Computed values

Ga$_{3}$SnSr$_{2}$ (space group Fmmm, orthorhombic) / r²SCAN / per-atom electron population of the occupied Ga(4s) states 1.1 / gallium 4s band centre (filled states only, Fermi level at zero) -6.90 eV / per-atom electron population of the occupied Ga(4p) states 2.6 / gallium 4p band centre (filled states only, Fermi level at zero) -2.52 eV / per-atom electron population of the occupied Sn(5s) states 1.3 / tin 5s band centre (filled states only, Fermi level at zero) -7.85 eV
AuBr$_{6}$Cs$_{2}$Mn (space group I4/mmm, tetragonal) / r2SCAN+U+rVV10 / per-atom electron population of the occupied Br(4p) states 5.6 / occupied Br 4p band centre relative to the VBM -2.23 eV
Eu4OI6 (space group P63mc) / r2SCAN+rVV10 / per-atom electron population of the occupied Eu(5d) states 1.0 / occupied Eu 5d band centre relative to the VBM -4.48 eV / per-atom electron population of the occupied Eu(4f) states 7.0 / occupied Eu 4f band centre relative to the VBM -0.20 eV / per-atom electron population of the occupied O(2p) states 4.8 / occupied O 2p band centre relative to the VBM -4.38 eV
Y2RhAs (space group Amm2) / r²SCAN / per-atom electron population of the occupied Y(4d) states 2.0 / yttrium 4d band centre (filled states only, Fermi level at zero) -2.20 eV / per-atom electron population of the occupied Rh(4d) states 8.5 / rhodium 4d band centre (filled states only, Fermi level at zero) -1.98 eV / per-atom electron population of the occupied As(4s) states 1.5 / arsenic 4s band centre (filled states only, Fermi level at zero) -11.06 eV
Au$_{6}$Pd$_{5}$Zn (space group Immm, orthorhombic) / r²SCAN / per-atom electron population of the occupied Pd(4d) states 9.5 / palladium 4d band centre (filled states only, Fermi level at zero) -2.17 eV / per-atom electron population of the occupied Au(5d) states 9.7 / gold 5d band centre (filled states only, Fermi level at zero) -4.23 eV / per-atom electron population of the occupied Zn(3d) states 10 / zinc 3d band centre (filled states only, Fermi level at zero) -7.39 eV
HfNbTi$_{4}$ (space group P2$_{1}$/m, monoclinic) / r²SCAN / per-atom electron population of the occupied Hf(5d) states 3.2 / hafnium 5d band centre (filled states only, Fermi level at zero) -1.41 eV / per-atom electron population of the occupied Ti(3d) states 2.9 / titanium 3d band centre (filled states only, Fermi level at zero) -1.13 eV / per-atom electron population of the occupied Nb(4d) states 4.5 / niobium 4d band centre (filled states only, Fermi level at zero) -1.62 eV
Mg2Ni12P7 (space group P-6) / r²SCAN / per-atom electron population of the occupied Ni(3d) states 8.9 / nickel 3d band centre (filled states only, Fermi level at zero) -2.67 eV / per-atom electron population of the occupied P(3p) states 4.0 / phosphorus 3p band centre (filled states only, Fermi level at zero) -5.59 eV
Br$_{2}$CsK$_{2}$ORb (space group I4mm, tetragonal) / r2SCAN+rVV10 / per-atom electron population of the occupied O(2p) states 5.4 / occupied O 2p band centre relative to the VBM -0.40 eV / per-atom electron population of the occupied Br(4p) states 5.7 / occupied Br 4p band centre relative to the VBM -3.81 eV
Ir$_{8}$MgSc$_{3}$ (space group P3m1, trigonal) / r²SCAN / per-atom electron population of the occupied Sc(3d) states 1.8 / scandium 3d band centre (filled states only, Fermi level at zero) -2.63 eV / per-atom electron population of the occupied Ir(5d) states 8.0 / iridium 5d band centre (filled states only, Fermi level at zero) -3.48 eV
Ba$_{3}$NpO$_{6}$ (space group C2/m, monoclinic) / r2SCAN+U / per-atom electron population of the occupied Ba(5p) states 5.9 / occupied Ba 5p band centre relative to the VBM -10.83 eV / per-atom electron population of the occupied Np(6d) states 1.8 / occupied Np 6d band centre relative to the VBM -2.76 eV / per-atom electron population of the occupied Np(5f) states 3.6 / occupied Np 5f band centre relative to the VBM -1.16 eV
Cu$_{2}$InZr (space group P6$_{3}$/mmc, hexagonal) / r²SCAN / per-atom electron population of the occupied In(5p) states 2.7 / indium 5p band centre (filled states only, Fermi level at zero) -2.93 eV
Mg7In4 (space group P-6m2) / r²SCAN / per-atom electron population of the occupied In(5s) states 1.6 / indium 5s band centre (filled states only, Fermi level at zero) -5.74 eV / per-atom electron population of the occupied In(5p) states 3.4 / indium 5p band centre (filled states only, Fermi level at zero) -2.46 eV
wurtzite-stannite Cu$_{2}$GeHgS$_{4}$ / r²SCAN / per-atom electron population of the occupied Cu(3d) states 9.7 / occupied Cu 3d band centre relative to the VBM -1.88 eV / per-atom electron population of the occupied Hg(5d) states 10 / occupied Hg 5d band centre relative to the VBM -7.37 eV / per-atom electron population of the occupied Ge(4s) states 1.2 / occupied Ge 4s band centre relative to the VBM -10.96 eV
C6H3Br3O2 (space group P212121) / r2SCAN+rVV10 / per-atom electron population of the occupied C(2p) states 2.5 / occupied C 2p band centre relative to the VBM -5.49 eV / per-atom electron population of the occupied H(1s) states 0.5 / occupied H 1s band centre relative to the VBM -7.46 eV / per-atom electron population of the occupied O(2p) states 4.6 / occupied O 2p band centre relative to the VBM -5.59 eV
GaNi$_{4}$Y (space group Cmmm, orthorhombic) / r²SCAN / per-atom electron population of the occupied Ga(4p) states 2.6 / gallium 4p band centre (filled states only, Fermi level at zero) -3.67 eV
C$_{6}$H$_{12}$ClNO$_{2}$ (space group P2$_{1}$, monoclinic) / r2SCAN+rVV10 / per-atom electron population of the occupied C(2p) states 2.8 / occupied C 2p band centre relative to the VBM -4.37 eV / per-atom electron population of the occupied H(1s) states 0.7 / occupied H 1s band centre relative to the VBM -4.87 eV / per-atom electron population of the occupied O(2p) states 4.7 / occupied O 2p band centre relative to the VBM -3.42 eV
CoO$_{5}$RhSr$_{2}$ (space group Cmc2$_{1}$, orthorhombic) / r2SCAN+U / per-atom electron population of the occupied Co(3d) states 6.9 / occupied Co 3d band centre relative to the VBM -5.26 eV / per-atom electron population of the occupied Rh(4d) states 7.3 / occupied Rh 4d band centre relative to the VBM -2.37 eV / per-atom electron population of the occupied O(2p) states 5.1 / occupied O 2p band centre relative to the VBM -3.40 eV
Au$_{4}$Ba$_{3}$Si$_{4}$ (space group C2/m, monoclinic) / r²SCAN / per-atom electron population of the occupied Ba(5p) states 6.0 / barium 5p band centre (filled states only, Fermi level at zero) -13.41 eV / per-atom electron population of the occupied Au(5d) states 9.6 / gold 5d band centre (filled states only, Fermi level at zero) -4.97 eV / per-atom electron population of the occupied Si(3p) states 3.4 / silicon 3p band centre (filled states only, Fermi level at zero) -2.68 eV
C$_{20}$H$_{26}$O$_{16}$Zn$_{2}$ (space group P$\bar{1}$, triclinic) / r2SCAN+rVV10 / per-atom electron population of the occupied O(2p) states 4.8 / occupied O 2p band centre relative to the VBM -4.17 eV
Ba$_{5}$Ga$_{2}$Zn$_{5}$ (space group C2/m, monoclinic) / r²SCAN / per-atom electron population of the occupied Ga(4p) states 3.6 / gallium 4p band centre (filled states only, Fermi level at zero) -1.56 eV
V3Mo3B4 (space group Amm2) / r²SCAN / per-atom electron population of the occupied V(3d) states 3.8 / vanadium 3d band centre (filled states only, Fermi level at zero) -2.48 eV / per-atom electron population of the occupied Mo(4d) states 5.2 / molybdenum 4d band centre (filled states only, Fermi level at zero) -3.63 eV / per-atom electron population of the occupied B(2p) states 2.6 / boron 2p band centre (filled states only, Fermi level at zero) -4.45 eV
F$_{6}$Ir (space group Pnma, orthorhombic) / r2SCAN+rVV10 / per-atom electron population of the occupied Ir(5d) states 5.7 / occupied Ir 5d band centre relative to the VBM -5.12 eV / per-atom electron population of the occupied F(2p) states 5.4 / occupied F 2p band centre relative to the VBM -3.05 eV
Co3TeO6 (space group C2/c) / r2SCAN+U / per-atom electron population of the occupied Co(3d) states 7.2 / occupied Co 3d band centre relative to the VBM -2.70 eV / per-atom electron population of the occupied Te(5s) states 0.7 / occupied Te 5s band centre relative to the VBM -10.50 eV / per-atom electron population of the occupied Te(5p) states 1.2 / occupied Te 5p band centre relative to the VBM -6.44 eV
beta-Cd$_{3}$O$_{6}$Te / r²SCAN / per-atom electron population of the occupied Cd(4d) states 9.9 / occupied Cd 4d band centre relative to the VBM -6.29 eV / per-atom electron population of the occupied Te(5s) states 0.7 / occupied Te 5s band centre relative to the VBM -9.53 eV / per-atom electron population of the occupied Te(5p) states 1.2 / occupied Te 5p band centre relative to the VBM -5.17 eV